Computed values

PBE0-D3(BJ)//ωB97X-D3(BJ) gives the gas-phase dissociative electron attachment e⁻ + AlMe2(NC4H8) → AlMe(NC4H8)⁻ + CH3 (ligand: pyrrolidino) (remark: not checked against measurements) a thermochemical threshold at 0 K of 2.50 eV. harmonic transition-state theory on optB88-vdW//rev-vdW-DF2 gives the reaction Cu(hfac)(cod)* → Cu(cod)* + hfac* on Al-terminated θ-CuAl2(001) precovered with 1.6 CH3CH(CH2)CH3 per nm² (1.83 nm² cell, cod: 1,5-cyclooctadiene, hfac: hexafluoroacetylacetonate) (remark: the same calculation in rev-vdW-DF2 missed its lab check on clean surfaces' barriers; the surface itself rearranges; an adsorbed state may be short-lived; it may split as it lands; the layer has a lower arrangement that the search missed; the layer rearranges into a lower form than its reference; no saddle was found on the path; may be too fast, as any rise to the separated fragments isn't counted) a log10(k_f/s⁻¹) at 200 °C of 12.9, a log10(k_f/s⁻¹) at 300 °C of 13.0 and a log10(k_f/s⁻¹) at 400 °C of 13.1. r2SCAN with semicore states predicts that the 108 O atoms in In-Ga-O in the amorphous phase (In:Ga at. ratio 1:5) (defect-free, melt-quenched sample 4) (remark: such values missed their lab check; a learned potential made the glass) has a ¹⁷O C_Q magnitude averaged over all sites of 4.82 MHz, a ¹⁷O QCC C_Q (mean magnitude over the 4 oxygen atoms coordinated to 2 metal centers) of 5.96 MHz, a ¹⁷O QCC C_Q (mean magnitude over the 91 oxygen atoms coordinated to 3 metal centers) of 5.09 MHz and a ¹⁷O QCC C_Q (mean magnitude over the 13 oxygen atoms coordinated to 4 metal centers) of 2.58 MHz. LAK ΔSCF on r2SCAN geometries predicts that a Ga atom (neighbours O at 1.82, 1.82, 1.87 and 1.91 Å; nearest metal Ga at 2.89 Å; 2.25 Å from the defect) at interstitial H (charge +1; as a hydroxyl; nearest metals Ga at 2.2 Å, Zn at 2.4 Å, Zn at 2.6 Å, Ga at 2.9 Å and In at 2.9 Å) in amorphous multicomponent oxide with In, Ga and Zn cations in a mole ratio of 2:1:3 (remark: not checked against measurements; a learned potential made the glass; without the cell's charged background, about 0.2 eV higher per unit of positive charge) has a Ga 2p chemical shift in binding energy, referenced to the average of all Ga sites in the defect-free film of 0.35 eV.